compound; method; remark; potential step due to the interface dipole [eV]
GeSe on PbBi2Te4; r2SCAN+rVV10; unreliable, as it has next to no gap; -0.002